Calculated properties

Task: estimate the r2SCAN meta-GGA result for InPt2Ba2 (Immm, orthorhombic).
Answer: NN Pt–In separation 2.80 angstrom and NN Ba–Pt separation 3.35 angstrom

Task: estimate the r2SCAN meta-GGA result for Ga3Tl2RbF12 (R-3m, rhombohedral).
Answer: NN Ga–F separation 1.83 angstrom, NN Tl–F separation 2.59 angstrom and NN Rb–F separation 2.77 angstrom

Task: estimate the r2SCAN meta-GGA result for In2La4O (I4/mmm, tetragonal).
Answer: NN La–O separation 2.46 angstrom and NN La–In separation 3.27 angstrom

Task: estimate the r²SCAN+U+rVV10 result for VI3 (C2/c, monoclinic).
Answer: NN V–I separation 2.73 angstrom

Task: estimate the r2SCAN meta-GGA result for InCu2YBa2O7 (P4/mmm, tetragonal).
Answer: NN Cu–O separation 1.91 angstrom, NN In–O separation 2.01 angstrom, NN Y–O separation 2.39 angstrom and NN Ba–O separation 2.62 angstrom

Task: estimate the r2SCAN meta-GGA result for Al5RhHf (P4/mmm, tetragonal).
Answer: NN Rh–Al separation 2.49 angstrom, minimum Al–Al interatomic distance 2.73 angstrom and NN Hf–Al separation 2.88 angstrom

Task: estimate the r2SCAN meta-GGA result for MgZn (Cmcm).
Answer: minimum Zn–Zn interatomic distance 2.57 angstrom and NN Mg–Zn separation 2.82 angstrom

Q: What does r²SCAN+rVV10 give for NpU3Cs3S8 (R-3m, rhombohedral)?
A: The NN U–S separation is 2.78 angstrom, the NN Np–S separation is 2.81 angstrom and the NN Cs–S separation is 3.50 angstrom.

Task: estimate the r2SCAN meta-GGA result for Rh5CoTa6 (Immm, orthorhombic).
Answer: NN Ta–Co separation 2.73 angstrom and NN Ta–Rh separation 2.73 angstrom

Task: estimate the r²SCAN+rVV10 result for Cs3LaP2S8 (P21).
Answer: NN P–S separation 2.01 angstrom, NN La–S separation 2.93 angstrom and NN Cs–S separation 3.44 angstrom

Q: What does r²SCAN+rVV10 give for Ba6As2PS (P21/c)?
A: The NN Ba–S separation is 3.09 angstrom, the NN Ba–P separation is 3.10 angstrom and the NN Ba–As separation is 3.34 angstrom.

Task: estimate the r2SCAN meta-GGA result for Sc3Zn7Al2 (R-3m).
Answer: minimum Zn–Zn interatomic distance 2.55 angstrom, NN Zn–Al separation 2.59 angstrom, NN Sc–Zn separation 2.98 angstrom and NN Sc–Al separation 3.01 angstrom